DFT results

## Ag3Bi2SbSe6 in P-3m1, on the lattice of Ag3Bi2SbS6
DFT (r2SCAN) results
mean distance to the nearest neighbour: 2.767 Å
mean distance from the Se site to its 6 nearest neighbours: 2.798 Å

## TiNbGe2Si2 in C2, #5, under +0.75% shear between [100] and [010]
DFT (PBE) results
mean distance to the nearest neighbour: 2.599 Å
shortest distance from Nb to its first shell of neighbours: 2.624 Å
longest distance from Nb to its first shell of neighbours: 2.886 Å

## spinel CdCr2Se4 in Fd-3m, #227, uniaxial ε_[111] = +2%, ε⊥ = 0
DFT (PBE) results
mean distance to the nearest neighbour: 2.584 Å
shortest distance from Se to its first shell of neighbours: 2.566 Å
longest distance from Se to its first shell of neighbours: 2.680 Å

## SrIn2As2 in P63/mmc, -3.6% uniaxial strain along [11-20], other dimensions held
DFT (r2SCAN) results
mean distance to the nearest neighbour: 2.768 Å
shortest distance from In to its first shell of neighbours: 2.681 Å
longest distance from In to its first shell of neighbours: 2.769 Å

## Au2AlGaSe2Te2, nanosheet, constrained to the In2AlGaSe2Te2 lattice
DFT (PBEsol) results
mean distance to the nearest neighbour: 2.497 Å
height between the outermost atoms: 5.300 Å
mean distance from the Au site to its 4 nearest neighbours: 2.589 Å

## Pb3Si in P-4m2, #115, constrained to the Sn3Si lattice
DFT (PBEsol) results
mean distance to the nearest neighbour: 2.663 Å
mean distance from the Pb site to its 4 nearest neighbours: 2.754 Å

## Sr3ZrTiRuO9 in P3m1, -2.4% uniaxial strain along [0001], other dimensions held
DFT (PBEsol) results
mean distance to the nearest neighbour: 2.101 Å
shortest distance from Ru to its first shell of neighbours: 1.933 Å
longest distance from Ru to its first shell of neighbours: 1.953 Å

## Al3GaO6 in R3, #146, (0001) plane strained biaxially by +2%, remaining dimensions unchanged
DFT (PBEsol) results
mean distance to the nearest neighbour: 1.902 Å
shortest distance from O to its first shell of neighbours: 1.894 Å
longest distance from O to its first shell of neighbours: 2.121 Å

## beta-Ge3N4 in P63/m, +3% biaxial strain in the (0001) plane, other dimensions held
DFT (PBEsol) results
mean distance to the nearest neighbour: 1.866 Å
shortest distance from N to its first shell of neighbours: 1.864 Å
longest distance from N to its first shell of neighbours: 1.893 Å

## GeCuPF in P4/mmm, #123, constrained to the SnCuPF lattice
DFT (PBE) results
mean distance to the nearest neighbour: 2.260 Å
mean distance from the Ge site to its 2 nearest neighbours: 2.260 Å

## Cd2SnBr6, nanosheet
DFT (PBE) results
mean distance to the nearest neighbour: 2.838 Å
height between the outermost atoms: 3.304 Å
lattice constant a: 4.144 Å
lattice constant b: 21.82 Å
mean distance from the Cd site to its 6 nearest neighbours: 2.829 Å

## Al2PSb in P3m1, #156, constrained to the Ga2PSb lattice
DFT (PBEsol) results
mean distance to the nearest neighbour: 2.439 Å
mean distance from the Al site to its 4 nearest neighbours: 2.509 Å

## Mo2As2O in R-3m, #166, uniaxial ε_[0001] = +3%, ε⊥ = 0
DFT (r2SCAN) results
mean distance to the nearest neighbour: 2.117 Å

## Pt4SSe4Te3 in Cm, +3.6% biaxial strain in the (001) plane, other dimensions held
r2SCAN+D3(BJ) results
mean distance to the nearest neighbour: 2.552 Å
shortest distance from Pt to its first shell of neighbours: 2.446 Å
longest distance from Pt to its first shell of neighbours: 2.691 Å

## MgNi2AgGe2 in Pmn21, #31, under +2.25% shear between [100] and [010]
DFT (PBE) results
mean distance to the nearest neighbour: 2.513 Å
shortest distance from Ag to its first shell of neighbours: 2.760 Å
longest distance from Ag to its first shell of neighbours: 3.526 Å

## NbMoN2 in P-3m1, #164, (10-10) plane strained biaxially by +2%, remaining dimensions unchanged
DFT (PBEsol) results
mean distance to the nearest neighbour: 2.202 Å
shortest distance from Mo to its first shell of neighbours: 2.193 Å
longest distance from Mo to its first shell of neighbours: 2.199 Å

## ZnAl in Cm, #8, (001) plane strained biaxially by +1%, remaining dimensions unchanged
DFT (PBE) results
mean distance to the nearest neighbour: 2.815 Å
shortest distance from Zn to its first shell of neighbours: 2.809 Å
longest distance from Zn to its first shell of neighbours: 2.890 Å

## BiSbO4 in P21/c, #14, (001) plane strained biaxially by -4.5%, remaining dimensions unchanged
DFT (PBEsol) results
mean distance to the nearest neighbour: 1.989 Å
shortest distance from O to its first shell of neighbours: 1.886 Å
longest distance from O to its first shell of neighbours: 1.996 Å

## MnCl2 in C2/m, #12, under +1.5% shear between [100] and [010]
rev-vdW-DF2 results
mean distance to the nearest neighbour: 2.514 Å
shortest distance from Cl to its first shell of neighbours: 2.514 Å
longest distance from Cl to its first shell of neighbours: 2.530 Å

## PbGe3O8 in Cmmm, #65, constrained to the PbSn3O8 lattice
DFT (PBEsol) results
mean distance to the nearest neighbour: 2.022 Å
mean distance from the Ge site to its 6 nearest neighbours: 2.043 Å

## CaNi2P2 in I4/mmm, #139, constrained to the LaNi2P2 lattice
DFT (PBEsol) results
mean distance to the nearest neighbour: 2.447 Å
mean distance from the Ca site to its 16 nearest neighbours: 3.073 Å

## AuIn2Sn2 in C2/c, #15, uniaxial ε_[001] = +3.6%, ε⊥ = 0
DFT (PBE) results
mean distance to the nearest neighbour: 2.922 Å
shortest distance from Sn to its first shell of neighbours: 2.891 Å
longest distance from Sn to its first shell of neighbours: 3.157 Å

## MnFeCoNi in Pmm2, #25, (001) plane strained biaxially by +1.6%, remaining dimensions unchanged
DFT (PBEsol) results
mean distance to the nearest neighbour: 2.396 Å
shortest distance from Co to its first shell of neighbours: 2.407 Å
longest distance from Co to its first shell of neighbours: 2.490 Å

## Au2InSnSb2 in R3m, #160, uniaxial ε_[0001] = +1.5%, ε⊥ = 0
DFT (PBE) results
mean distance to the nearest neighbour: 2.914 Å
shortest distance from Sn to its first shell of neighbours: 2.889 Å
longest distance from Sn to its first shell of neighbours: 3.446 Å